DFT results

Within rev-vdW-DF2, the cyclo-C(CH2CH3)CH2CHCHCHCH adsorption structure on Ru(10-15) is found to have a d(H_ads–Ru_surf), shortest of 1.96 Å, a d(C_ads–Ru_surf), shortest of 2.16 Å and a longest C-C bond length in the adsorbate of 1.52 Å.